Calculated properties

Li$_2$SiTeO$_6$ [R3, no. 146]; PBEsol; static dielectric constant ε$_0$ 10.2
W$_4$Zn$_3$CdO$_{16}$ [P2, no. 3], in the unit cell of MgZn$_3$W$_4$O$_{16}$; r²SCAN; static dielectric constant ε$_0$ 16.0
Be4Se3O [P-43m], on the lattice of Be4S3O; r²SCAN; static dielectric constant ε$_0$ 8.0
PbBaBO$_3$Br [P3, no. 143], under biaxial strain of +2.4% in the (0001) plane, other dimensions fixed; PBEsol; static dielectric constant ε$_0$ 10.2
Ba3CaTe4 [Cmmm], +2% biaxial strain in the (001) plane; r²SCAN; static dielectric constant ε$_0$ 13.7
Al$_2$CF$_2$ [P$\bar{3}$m1, no. 164]; r²SCAN (remark: doubtful: two programs disagree under PBEsol); static dielectric constant ε$_0$ 28.8
TaLi$_3$O$_4$ [C2/m, no. 12], (001) biaxial strain, ε = +2%; PBEsol (remark: doubtful: two programs disagree under PBEsol); static dielectric constant ε$_0$ 63.5
wurtzite BeO [P6$_3$mc, no. 186], uniaxial strain ε = +1% along [1$\bar{1}$00]; SG4; static dielectric constant ε$_0$ 7.2; vs measured: unstrained BeO (P63mc): static permittivity = 6.7 (at 10 GHz)
PdLaSb [F$\bar{4}$3m, no. 216]; PBEsol (remark: doubtful); static dielectric constant ε$_0$ 20.7
InTlRb$_2$O$_4$ [P2/m, no. 10]; r2SCAN+D4; static dielectric constant ε$_0$ 11.8
CdGeIn$_4$O$_8$ [R3m, no. 160]; PBEsol (remark: doubtful); static dielectric constant ε$_0$ 21.5
MgO [Fm$\bar{3}$m, no. 225], +3% shear, axes [001] and [110]; LDA; static dielectric constant ε$_0$ 9.4; vs measured: unstrained MgO (Fm-3m): static permittivity = 9.65